DFT results

Within r2SCAN+rVV10, a free-standing (001) film of 6 cation layers cut from polar orthorhombic (Pca21) HfO2 (polar axis c, with 2 H2O taken up on each face and 1 × (H⁺ taken off on the positive face and H⁺ added on the negative face) per 26 Å² cell) (remark: the same calculation in HSE06 missed its lab check; sensitive to the arrangement of H; the k-mesh can miss a band edge) is found to have a bulk-referenced IP on the positive side of the polarization of 6.09 eV and an ionization energy from the bulk VBM at the negative polar surface of 5.33 eV.
a vacuum-separated ZrO$_{2}$ (010) slab containing 6 cation planes and constructed from the non-centrosymmetric orthorhombic structure (space group Pca2_1) (polar axis c, with 1 H2O taken up on each face per 27 Å² cell) was studied in r2SCAN+rVV10 (remark: the same calculation in HSE06 missed its lab check; sensitive to the arrangement of H; the k-mesh can miss a band edge), where its E$_{vac}$ − E$_{VBM}$(bulk) averaged over both surfaces equals 6.91 eV.
an unsupported (-101) nanosheet comprising 8 cationic layers of m-Hf$_{0.5}$Zr$_{0.5}$O$_{2}$ (P21/c) (Hf and Zr in alternate planes, with 3 × (O replaced by NH) on each face per 35 Å² cell) was studied in one-shot HSE06 on r2SCAN+rVV10 orbitals and geometries (remark: not checked against measurements; sensitive to the arrangement of H; the k-mesh can miss a band edge), where its E$_{vac}$ − E$_{VBM}$ averaged over both surfaces equals 5.41 eV, its mean of the top- and bottom-surface EAs equals 0.68 eV and its calculated band gap E$_{g}$ (counting any surface states) equals 4.7 eV.